We ran r²SCAN+rVV10 on the (10-1) surface of SnSe3 (P21/m) and found that its specific surface energy is 0.24 J m⁻².